Computed values

With r²SCAN+rVV10 shifted to the HSE06 gap, we obtain for PaBa2P3 (space group #12) a calculated onset above band gap of 0.17 eV, an onset of direct absorption at 10 per μm of 1.54 eV, a direct absorption at 589 nm of 37 per μm and an efficiency of an ideal solar cell 0.5 μm thick by direct absorption of 27.8 %.
With r²SCAN+U shifted to the HSE06 gap, we obtain for Li2CuCo2O6 (space group C2/m) a calculated onset above band gap of 0.14 eV, an onset of direct absorption at 10 per μm of 1.72 eV, a direct absorption at 589 nm of 37 per μm and an efficiency of an ideal solar cell 0.5 μm thick by direct absorption of 29.4 %.
With r²SCAN shifted to the HSE06 gap, we obtain for YSe2 (space group #14) a calculated onset above band gap of 1.14 eV, an onset of direct absorption at 10 per μm of 1.73 eV and an efficiency of an ideal solar cell 0.5 μm thick by direct absorption of 5.5 %.
With r²SCAN+rVV10 shifted to the HSE06 gap, we obtain for UBa2Cs3Se6 (space group #12) a calculated onset above band gap of 0.23 eV, an onset of direct absorption at 10 per μm of 2.93 eV, a direct absorption at 589 nm of 0.00 per μm and an efficiency of an ideal solar cell 0.5 μm thick by direct absorption of 11.7 %.